We ran rev-vdW-DF2 on a sheet of CdI2-type FeBr2 (space group P-3m1) (1 layer) and found that its energy of formation is -0.58 eV/atom.
When MgZn2S2Se (space group P3m1, No. 156) is calculated with GLLB-SC, the hole mass (harmonic mean over directions) is 0.401 m_e.
We ran PET-OMat-S (machine-learned potential) on the CdZnS2(11-20) surface (space group R3m, No. 160) (3.9 Å thick layer) and found that its surface energy is 0.26 J/m2.
When the (10-10) facet of hexagonal diamond (C) (17.4 Å layer with hydrogen surface passivation) is calculated with PBE0@PBE, the electron affinity is 0.50 eV.
When CoNiGeSi (space group P21, No. 4) is calculated with r2SCAN, the density of states within about 0.2 eV of the Fermi level is 0.441 states/eV per atom.
We ran PBEsol on Pb3S2Se (space group I4/mmm) and found that its lattice constant a is 4.219 Å, its lattice constant c is 17.88 Å, its density is 7.980 g/cm³, its mean distance to the nearest neighbour is 2.943 Å and its shortest distance between two atoms is 2.924 Å.
When Rh3Co4Ru5 (space group C2, No. 5) is calculated with PBEsol, the energy of formation is 0.07 eV/atom.
We ran PBEsol on the Pb5Se3Te2(100) surface (space group C2/m, No. 12) (12.7 Å thick layer) and found that its ionization energy is 4.82 eV.